DFT results

## clean (111) surface of rhodium, surface Rh atom (bonded to 9 Rh, and to N of the adsorbate; 0.1 Å above the adsorbate-free surface's top heavy atom; one of 3 alike) beside intact adsorbed benzotriazole, surface concentration Γ = 1.01 nm⁻²
r2SCAN ΔSCF on r2SCAN+rVV10 geometries results
remark: its lab check passed, but had no case like this
binding energy E<sub>b</sub> of the rhodium 3d5/2 level with respect to the Fermi energy after calibration to one experimental line: 306.96 eV
XPS chemical shift of Rh 3d5/2 from the substrate component: -0.26 eV
Rh 3d5/2 initial-state shift vs. the substrate line: -0.38 eV
final-state contribution to the Rh 3d5/2 core-level shift relative to the substrate peak: 0.12 eV